r2SCAN run on VUB₄ in #65 finished: crystal density = 9.16 g/cm3
r2SCAN run on ZrLi₂F₆ in #15 finished: crystal density = 3.98 g/cm3, energy relative to competing phases = 37 meV per atom, E_coh = 5.22 eV per atom
r2SCAN+U run on Ti₃O₅ in #12 finished: crystal density = 4.15 g/cm3; vs observed: density 4.24 g/cm³ (monoclinic, theoretical density)
PBE run on Ir₃ReCe₂ in #194 finished: crystal density = 15.56 g/cm3, energy relative to competing phases = 41 meV per atom, E_coh = 7.04 eV per atom, N(E_F) = 1.35 per eV per atom
r2SCAN+U run on NaFe5O8 in R3m finished: crystal density = 4.65 g/cm3, energy relative to competing phases = 36 meV per atom
PBE run on AlCu₂ScLi₂ in #99 finished: crystal density = 3.77 g/cm3, energy relative to competing phases = 60 meV per atom, E_coh = 3.19 eV per atom, N(E_F) = 0.40 per eV per atom
r2SCAN run on LiMn2RhN in P4/mmm finished: crystal density = 6.76 g/cm3, E_coh = 4.11 eV per atom, N(E_F) = 0.217 per eV per atom
r2SCAN run on Fe₂LuSi₂ in #139, spin-unpolarized finished: crystal density = 8.01 g/cm3, E_coh = 5.07 eV per atom, N(E_F) = 0.741 per eV per atom
r2SCAN run on Ni₂ThSi₂ in #139 finished: crystal density = 8.54 g/cm3, energy relative to competing phases = 14 meV per atom, E_coh = 5.77 eV per atom, N(E_F) = 0.51 per eV per atom; vs observed: density 8.49 g/cm³ (ThCr2Si2 type, X-ray density, X-ray diffraction)
r2SCAN run on Sn₃IrCo₂Hf₃ in #189 finished: crystal density = 12.27 g/cm3, energy relative to competing phases = 51 meV per atom, E_coh = 5.52 eV per atom, N(E_F) = 0.21 per eV per atom
r2SCAN run on anti-Ruddlesden-Popper Ca₄Sb₂O finished: crystal density = 3.90 g/cm3, energy relative to competing phases = -71 meV per atom, E_coh = 4.18 eV per atom
r2SCAN run on NbNiB in Cmcm finished: crystal density = 8.11 g/cm3, energy relative to competing phases = 27 meV per atom, E_coh = 6.35 eV per atom, N(E_F) = 0.41 per eV per atom